| Formula | Space group | Case | Method | Remark | Result |
|---|---|---|---|---|---|
| ordered SrSnSe1.5Te1.5 | Cm | - | MACE-MPA-0 (machine-learned potential) | doubtful: it relaxed to a cell whose proportions differ from the given one's by over 8% | formation energy per atom -0.82 eV/atom |
| Ti4Rh5Ni | P4/mmm | - | MACE-MPA-0 (machine-learned potential) | - | formation energy per atom -0.66 eV/atom |
| Mg4TeO7 | F-43m | -3.6% biaxial strain in the (001) plane | PET-OMat-S (machine-learned potential) | - | volume 13.2 Å³/atom |
| NbVSe4 | P-6m2 | - | PBE+D3(BJ) | - | DOS near E_F (about ±0.2 eV) 0.581 states/eV per atom; spin polarization near E_F -17.54 %; maximum atom-resolved spin moment 0.897 Bohr magnetons |